[DFT (PBEsol)] PbZnTe2 [No. 115], on the lattice of HgZnTe2 (remark: without LO-TO splitting): highest phonon wavenumber at q = 0 (without LO–TO splitting) = 229 cm⁻¹